Simulation summary

1. CoNiAgIr [Pmm2], +0.5% [010] uniaxial strain: SevenNet-l3i5 (machine-learned potential) volume per atom 13.8 A^3/atom
2. Sc2In2GaN5 [R-3m]: MN12-SX calculated E_g^dir 2.384 eV
3. ordered FeSi0.75Ge0.25 [Im-3m]: PET-OMat-S (machine-learned potential) polycrystalline shear wave velocity 3.880 km/s, Debye characteristic temperature from elastic data 582.1 K
4. Sr3Ca3SnS8 [R-3m]: DD-r2SCANH+SOC calculated E_g^dir 2.775 eV
5. PdNiSi2 [P4/mmm]: DFT-PBEsol (remark: doubtful: it relaxed to a cell whose proportions differ from the given one's by over 8%) mean density of states in a window of roughly ±0.2 eV centred on E_F 0.347 states/eV per atom, ⟨v_F⟩ 6.798 10⁵ m/s, shear modulus (VRH average) 16.48 GPa, VRH-averaged elastic modulus E 47.99 GPa, elastic tensor component C11 207.8 GPa, elastic tensor component C12 154.1 GPa
6. LaCuSeTe [R-3m]: evGW@r2SCAN calculated E_gap 1.45 eV
7. RbKTl2Cu4Te4 [C2/m]: DFT-PBEsol calculated E_gap 0.48 eV
8. Y2O [P63mc]: DFT-r2SCAN (remark: without LO-TO splitting) highest Γ-point phonon frequency 321 1/cm
9. SrSnHgO2Cl2 [Cm]: DFT-PBEsol lowest zone-center optical phonon frequency (negative if imaginary) 61.01 1/cm, one-third of the trace of the high-frequency dielectric tensor 4.702, long-wavelength refractive index n_∞ averaged over polarisation directions 2.168
10. InAl4P4Sb [R3m], in the InAl4P4As lattice: DFT-HSE06 calculated E_g^dir 1.573 eV
11. zinc-blende aluminium arsenide, P = 1.5 GPa: GW (G₀W₀@PBE) calculated E_gap 2.00 eV; vs experiment: AlAs (F-43m) at ambient pressure: band gap = 2.15 eV (300 K)
12. NaTlTeSe4 [Cm]: DFT-r2SCAN mass density 5.503 g/cm^3, avg. NN distance r_NN 2.689 Å, unit-cell parameter a 10.38 Å, lattice parameter b 8.325 Å, c-axis length 5.190 Å, β angle of the conventional unit cell 115.5 deg